Computed values

| compound | case | method | remark | Arrhenius Ea of defect diffusivity D, charge +2, 100–400 °C [eV] | common logarithm of the pre-exponential diffusion constant D₀ in cm² s⁻¹, charge state +2, 100 to 400 °C |
|---|---|---|---|---|---|
| an O vacancy in amorphous InGaZnO4 of low density (5.53 g/cm³) | 168-atom sample no. 3 | r2SCAN + transition-state theory | a learned potential made the glass; not checked against measurements; corrected for the glass's own relaxation | 1.23 | -2.0 |